Calculated properties

compound & case & functional & remark & result \\
\hline
InS & two-dimensional structure & HSE06@PBE & - & calculated bandgap energy 2.47 eV \\
PtSe$_2$ & two-dimensional structure, +2.4% equibiaxial in-plane strain & HSE06 hybrid DFT & doubtful: the k-points may have missed a band edge, or a crossing of bands & ionisation energy 6.22 eV \\